Computed values

InGa5BAs7 (R3m, #160); PBEsol (remark: without LO-TO splitting); highest zone-center phonon 620 cm⁻¹
Ti2HgI2Br2 (C2/m, #12); PBEsol; lowest optical phonon at the zone centre (negative if imaginary) 12.00 cm⁻¹